Simulation summary

MACE-MPA-0 (machine-learned potential) gives a neutral Ge-on-Ti antisite (15-fold site) in Ti3GeN (Cmcm) (30-atom cell, from the pure elements) a formation energy of 3.2 eV.

DFT-HSE06 predicts that Te substituting for S (next to 1 Ca and 3 Mo) in CaMo6S8 (R-3) (1 in 16) (remark: doubtful: the average over energy may be far from the value at the Fermi level itself, and can even change the other way) has a density of states within about 0.4 eV of the Fermi level of 0.208 states/eV per atom.

r²SCAN+rVV10 gives Fe substituting for Zn in ilmenite-type ZnSiO3 (R-3) (1 in 8) a substitution energy of 1.2 eV.

DFT-PBEsol predicts that the V_O× defect (site 2 of 2) in BaEuFe2O5 (P4/mmm, No. 123) (36-site supercell) (remark: not the ground state) has a mean outward shift of the defect site's first shell of neighbours of 0.047 Å and a largest shift of a host atom of 0.103 Å.

PET-OMat-S (machine-learned potential) gives the v_C× defect (next to 3 Nb and 3 Ta) in C4NbTa4V3 (P3m1, No. 156) (48-atom supercell, elemental reference states) a formation energy of 2.6 eV.

DFT-HSE06 predicts that the V_Zn× defect (site 2 of 3) in Cu3La2MgZn4 (P-4m2, No. 115) (40-site supercell) has a density of states within about 0.4 eV of the Fermi level of 0.602 states/eV per atom.

DFT-r2SCAN gives FeScSi2Zr (C2/m, No. 12) a density of 5.172 g/cm³, a mean distance to the nearest neighbour of 2.455 Å, a lattice constant a of 9.836 Å, a lattice constant b of 3.911 Å, a lattice constant c of 9.475 Å and a β of the conventional cell of 119.0 °.

DFT-r2SCAN predicts that Fe4Hf3Zr (P4/mmm, No. 123) has a lattice constant a of 3.132 Å, a lattice constant c of 12.53 Å, a density of 11.49 g/cm³, a mean distance to the nearest neighbour of 2.709 Å and a shortest distance between two atoms of 2.705 Å.

DFT-r2SCAN predicts that Co2Ni2Ta3Zr5 (Cm, No. 8) has a volume of 17 Å³ per atom.

mBEEF predicts that Ba3InO9Sb2 (P-3m1, No. 164) has a density of states within about 0.4 eV of the Fermi level of 0.054 states/eV per atom.

DFT-HSE06 gives the C_i× defect in AgGa7 (Fm-3m, No. 225) (gallium-rich, 32 atoms/cell) (remark: doubtful: it includes the strain energy of another functional's geometry) a formation energy of 2.7 eV.

r²SCAN+D3(BJ) predicts that the Mg_Ta defect (13-fold site) in SeTa2 (P4/nmm, No. 129) (site fraction 1/16) has a lattice constant a of 3.369 Å, a lattice constant c of 9.965 Å, a mean distance from the doped site to its 13 nearest neighbours of 3.001 Å and a change in volume per atom of 0.903 %.

PET-OMat-S (machine-learned potential) predicts that a neutral Zn vacancy (site 3 of 4) in Mg3Zn4S7 (Cm) (42-atom cell, from the pure elements) has a formation energy of 4.1 eV.

r²SCAN+SOC predicts that the (001) face of C3Ta2Ti2 (C2/m, No. 12) (film thickness 10.4 Å) has a surface energy of 2.4 J/m².

DFT (LDA) predicts that the (110) face of MoPt2 (Immm, No. 71) (film thickness 13.5 Å) has a density of states within about 0.2 eV of the Fermi level of 0.732 states/eV per atom.

DFT-HSE06 predicts that AgBi2Ni (P-3m1, No. 164) (remark: doubtful: it includes the strain energy of another functional's geometry) has a formation energy of 0.0 eV per atom.